First-principles data

Crystal	Symmetry	Theory	Density ρ [g/cm3]	ΔE vs. competing phases [meV per atom]	Crystal binding energy relative to isolated atoms [eV per atom]
Mg$_3$SeS$_2$	Cc	r2SCAN	2.51	27	3.84